1. hafnium niobium nitride (HfNbN2) (#12), R-3m-ordered: DFT (r2SCAN) density of states within about 0.4 eV of the Fermi level 0.323 states/eV per atom